Simulation summary

At the MACE-MPA-0+D3(BJ) (machine-learned potential) level, rhombohedral SnAl2BaO6 in R-3, rhombohedral shows an elastic stiffness c44 of 22.28 GPa, a Poisson's ratio from the Hill-averaged bulk and shear moduli of 0.322, a longitudinal wave velocity of the polycrystalline aggregate of 6.199 km/s, an aggregate shear-wave velocity V_S of 3.174 km/s and an elastic-constant Debye temperature T_D of 433.7 K.
According to DFT-HSE06, trigonal NbTa5C3 in P31m, trigonal (cell parameters taken from Hf5NbC3) has a calculated band gap of 0.0 eV.
According to MACE-MPA-0 (machine-learned potential), orthorhombic NiSr3N3 in Cmcm, orthorhombic (remark: without LO-TO splitting) has a top zone-centre optical mode of 488 cm^-1.
At the vdW-DF2 level, CrFe2Si3 in Cmmm shows a calculated band gap of 0.0 eV.
According to DFT-r2SCAN, Cr2B in Fddd (+3% uniaxial strain along [100]) has an elastic strain energy of 12.60 meV atom⁻¹ and a σ (uniaxial, tension positive) of 14.46 GPa.
According to DFT-HSE06, tetragonal FeRhCaP2 in I-4m2, tetragonal has a density of states within about 0.2 eV of the Fermi energy of 0.215 states/eV per atom.
According to MS1, monoclinic Au6Hf4CdMg3 in Pm, monoclinic (remark: doubtful: it includes the strain energy of another functional's geometry) has a formation enthalpy of -0.5 eV atom⁻¹.
According to DFT-PBEsol, rhombohedral ZnMgSeTe in R3m, rhombohedral has a mean atomic volume of 27 Å³ per atom.